formula	system	method	remark	result
bare amorphous InGaZnO4	C atom (in C5HF6O2; bonded to O and 2 C; one of 2 alike) of reacted hexafluoroacetylacetone (enol) (split into C5HF6O2 (on In and Zn) and H (on O)), coverage 0.86 per nm²	HSE06 ΔSCF on r2SCAN+rVV10 geometries	not checked against measurements; one small patch, and a learned potential made the glass; other products may be lower; less sure, as electrons probably drifted into a level that the hole pulls down	core-level C 1s binding-energy shift (relative to C bonded to O and 2 C in gaseous Hhfac, a mean over 2 such atoms) -0.72 eV
pristine GaN (10-10) facet	C atom (bonded to H, O and 2 C) of intact adsorbed AlMe2(OiPr), coverage 1.01 per nm²	PBEsol ΔSCF on r2SCAN+rVV10 geometries	not checked against measurements; at best metastable, as a reacted form is lower	C 1s core-level shift (CLS) referenced to the C atom with H, O and 2 C neighbors in gas-phase Al(CH3)2(OiPr) -0.58 eV
bare W(110) surface	C atom (bonded to H, 2 C and Mg; one of 2 alike) of intact adsorbed MgCp2, coverage 0.88 per nm²	r2SCAN ΔSCF on r2SCAN+rVV10 geometries	not checked against measurements; partly dissociated, with a bond stretched by over 18%	core-level C 1s binding-energy shift (relative to C bonded to H, 2 C and Mg in gaseous MgCp2, after adding the adsorbate-free surface's work function) -0.77 eV; initial-state part of the C 1s shift (relative to C bonded to H, 2 C and Mg in gaseous MgCp2, after adding the adsorbate-free surface's work function) 1.68 eV; final-state (screening) part of the C 1s shift (relative to C bonded to H, 2 C and Mg in gaseous MgCp2, after adding the adsorbate-free surface's work function) -2.45 eV
hydroxyl-terminated α-Al2O3(0001) at a bridging OH coverage of 15.3 nm⁻²	C atom (in a molecule with no bond to the surface; bonded to 2 H and 2 C; one of 2 alike) of intact adsorbed BuNH2, coverage 0.73 per nm²	PBEsol ΔSCF on r2SCAN+rVV10 geometries	not checked against measurements	core-level C 1s binding-energy shift (relative to C bonded to 2 H and 2 C in gaseous BuNH2, a mean over 2 such atoms) -0.97 eV